First-principles data

Crystal; Case; Theory; Remark; ΔE_elec of reaction [eV]; ΔG_rxn (200 °C, each gas at 1 bar) [eV]; ΔG_rxn (300 °C, each gas at 1 bar) [eV]; ΔG_rxn (400 °C, each gas at 1 bar) [eV]
the reaction Zn(C2H5)2(g) + 1/2 [NiCl2]2(g) → Ni(s) + ZnCl2(g) + C2H4(g) + C2H6(g); -; RPBE//rev-vdW-DF2; this method missed its lab check, putting depositions too far uphill; -2.21; -2.97; -3.12; -3.26
reaction Ir(CH2CHCH2)3(g) → Ir(s) + CH2CCH2(g) + 3 C2H2(g) + 5/2 H2(g); -; optB88-vdW//rev-vdW-DF2; this method missed its lab check, putting depositions too far uphill; 7.25; 2.45; 1.61; 0.78
the reaction Mo(C6H6)2(g) + 4 SiH2I2(g) → MoSi2(s) + 2 C6H6(g) + 2 SiI4(g) + 4 H2(g); -; optB88-vdW//rev-vdW-DF2; this method missed its lab check, putting depositions too far uphill; -2.96; -4.39; -4.67; -4.95
reaction Cu(acac)2(g) + 2/7 (CH3)3CNH2(g) → Cu(s) + 2 CH3CHO(g) + 16/7 CH3CCH(g) + 2/7 CO(g) + 2/7 NO(g) + 5/7 O2(g); acac: acetylacetonate; r2SCAN+rVV10//rev-vdW-DF2; this method missed its lab check, putting depositions too far uphill; 9.66; 5.71; 4.98; 4.26
reaction Co(tmeda)Cl2(g) + CH3OH(g) → Co(s) + CH3N(CH3)CHCHN(CH3)CH3(g) + HCHO(g) + H2(g) + 2 HCl(g); tmeda: tetramethylethylenediamine; r2SCAN+rVV10//rev-vdW-DF2; this method missed its lab check, putting depositions too far uphill; 4.02; 1.49; 1.08; 0.66
reaction Rh(MeCp)(chd)(g) + 33/2 O3(g) → Rh(s) + C6H6(g) + 6 CO2(g) + 33/2 O2(g) + 9/2 H2O(g); chd: 1,3-cyclohexadiene; r2SCAN+rVV10//rev-vdW-DF2; this method missed its lab check, putting depositions too far uphill; -64.23; -71.25; -72.77; -74.25
reaction CoCp(CO)2(g) + 2 SiH4(g) → CoSi2(s) + CH3CCH(g) + C2H2(g) + 2 CO(g) + 7/2 H2(g); -; r2SCAN+rVV10//rev-vdW-DF2; this method missed its lab check, putting depositions too far uphill; 3.51; 0.31; -0.29; -0.91
reaction WH2Cp2(g) + 2 NH3(g) → W(s) + 4 C2H4(g) + 2 HCN(g); -; optB88-vdW//rev-vdW-DF2; this method missed its lab check, putting depositions too far uphill; 3.31; 0.49; -0.06; -0.59
reaction 2 Ni(CH2CHCH2)2(g) + 13/2 [AlH(CH3)2]2(g) → Ni2Al3(s) + 4 Al(CH2CHCH2)(CH3)2(g) + 6 Al(CH3)3(g) + 13/2 H2(g); -; optB88-vdW//rev-vdW-DF2; this method missed its lab check, putting depositions too far uphill; 0.02; -5.78; -6.90; -8.03
reaction Pt(CH3)2(cod)(g) + 20 N2O(g) → Pt(s) + 10 CO2(g) + 9 H2(g) + 20 N2(g); cod: 1,5-cyclooctadiene; r2SCAN+rVV10//rev-vdW-DF2; this method missed its lab check, putting depositions too far uphill; -45.74; -60.14; -62.62; -65.15
overall reaction MoCl4(g) + 2 BH3(g) → Mo(s) + 2 BHCl2(g) + 2 H2(g); -; rev-vdW-DF2; this method missed its lab check, putting depositions too far uphill; -3.10; -3.57; -3.65; -3.73